With RPA@r²SCAN, we obtain for Li2 Rb1 Sb1 in #166 (remark: doubtful: it includes the strain energy of another functional's geometry) a formation energy of -0.69 eV/atom.

With r2SCAN meta-GGA, we obtain for Li1 Nb2 O8 Ta1 in #8 a formation energy of -2.85 eV/atom.

Calculations on Nb7 Pt1 in #123 with HSE06 hybrid DFT yield a formation energy of -0.27 eV/atom.

With LAK, we obtain for Au1 Sn1 in #11 (remark: doubtful: it includes the strain energy of another functional's geometry) a formation energy of 0.06 eV/atom. Experimentally, Au1 Sn1 (NiAs type, P63/mmc) has a formation enthalpy of -30.1 kJ/mol, or -0.156 eV/atom (298 K).

With WC, we obtain for Hg3 Se2 Te1 in #156 a formation energy of -0.18 eV/atom.

With DFT-LDA, we obtain for Cs1 H1 I2 in #140 (remark: doubtful: it includes the strain energy of another functional's geometry) a formation energy of -1.09 eV/atom.

With DFT (PBEsol), we obtain for Ag1 H6 Ir1 K2 in #164 a formation energy of -0.31 eV/atom.

With r2SCAN meta-GGA, we obtain for TaSn2 in I4/mcm a formation energy of 0.04 eV/atom.

Calculations on Ba1 Ir1 in #166 with LAK yield a formation energy of -0.37 eV/atom.

With r2SCAN meta-GGA, we obtain for Pb1 Pt1 S2 Se2 in #44 a formation energy of -0.30 eV/atom.

Calculations on Au6 Hf1 Pd2 Sc3 in #107 with DFT (PBEsol) yield a formation energy of -0.82 eV/atom.

Calculations on NbWTiC3 in Cm with WC (remark: doubtful: it includes the strain energy of another functional's geometry) yield a formation energy of -0.20 eV/atom.

With RPA@PBEsol, we obtain for Co2 Ru1 Sn1 in #225 (remark: doubtful: it includes the strain energy of another functional's geometry) a formation energy of 0.12 eV/atom.

Calculations on NbIrIn in P-62m with DFT-LDA (remark: doubtful: it includes the strain energy of another functional's geometry) yield a formation energy of -0.30 eV/atom.

Calculations on W2TaMo3 in P4mm with PET-OMat-S (machine-learned potential) yield a formation energy of -0.08 eV/atom.

With DFT (PBEsol), we obtain for Al1 Ga1 Na2 S3 Te1 in #1 a formation energy of -0.96 eV/atom.

Calculations on MgZrN2 in I41/amd with RPA@r²SCAN yield a formation energy of -1.53 eV/atom.

Calculations on Ga4 Pt3 Y1 in #123 with r²SCAN-L yield a formation energy of -0.78 eV/atom.

Calculations on V1 W3 in #123 with DFT (PBEsol) yield a formation energy of -0.08 eV/atom.

Calculations on Ba2 O9 Sr1 W2 in #166 with WC (remark: doubtful: it includes the strain energy of another functional's geometry) yield a formation energy of -2.74 eV/atom.

Calculations on HfRuCoZn in F-43m with r2SCAN meta-GGA yield a formation energy of -0.27 eV/atom.

Calculations on Al1 Cd1 Cu1 S3 in #8 with optB88-vdW yield a formation energy of -0.90 eV/atom.

Calculations on BaSrLa2F10 in C2 with DFT (PBEsol) yield a formation energy of -4.03 eV/atom.

Calculations on ScGe2TaO6 in Amm2 with MS1 yield a formation energy of -2.33 eV/atom.